DFT results

## MnO₁₆P₄Sb₃ (Pm)
r²SCAN+U results
transport spin polarization P_t: 82 %

## Cl₆K₂Np (C2/m)
r²SCAN+rVV10 shifted to the HSE06 gap results
optical absorption edge at 1 μm⁻¹ (direct transitions only): 3.78 eV
calculated E_onset − E_g: 0.18 eV
optical absorption edge at 10 μm⁻¹ (direct transitions only): 5.12 eV
direct optical absorption coefficient α at λ = 589 nm: 0.00 per μm
ideal solar conversion efficiency of a 0.5 micron thick PV cell without phonon-assisted absorption: 0.3 %

## Ba₂LaS₄Y (P2/m)
r²SCAN+rVV10 results
number of 3p electrons per sulfur atom in filled states: 5.0
S 3p-band center vs. E_F (occupied states): -4.41 eV

## Mg5Rh4Pt (P4/mmm)
r2SCAN results
volume: 15 Å^3/atom

## O₆WYb₂ (P2/c)
r2SCAN results
saturation magnetisation μ_0M_s: 0.22 T

## C₃LuNa₃O₉ (Ama2)
HSE06 results
calculated band gap in the presence of spin-orbit coupling: 6.92 eV

## CaFeGe₂Mn (I-4m2)
r2SCAN results
magnetic moment: 0.0 μB/atom

## Cl₃GeH₃S (Cm)
HSE06 results
calculated smallest direct band-gap energy E_g,dir: 2.75 eV
calculated band gap in the presence of spin-orbit coupling: 2.66 eV

## IrNi₄Pt₅ (P4/mmm)
r2SCAN results
absorption cross section per unit volume of a small sphere in water from 400 to 700 nm: 12 μm²/μm³
absorption cross section per unit volume of a small sphere in water from 700 to 1350 nm: 2.5 μm²/μm³

## Hf₂SnZr (Cmcm)
r2SCAN results
C11: 152 GPa
C12: 64.1 GPa
C13: 90.8 GPa
C22: 234 GPa
C23: 64.4 GPa
C33: 149 GPa

## Cl₈Co₂KTl₃ (P-3m1)
r²SCAN+U+rVV10 results
Co quadrupolar coupling constant C_Q (absolute value): 13.9 MHz
highest NQR transition frequency for Co: 2.98 MHz

## AlFe₂Hf₂ (Cmmm)
r2SCAN results
unscreened Drude plasma energy: 4.15 eV
smallest principal Drude plasma energy ħω_p: 2.75 eV
lowest plasmon energy: 16.29 eV
total solar absorptance of an opaque surface: 42 %
light transmittance τ_v of a 10 nm layer: 17 %
energy width ΔE of the hyperbolic window: 0.00 eV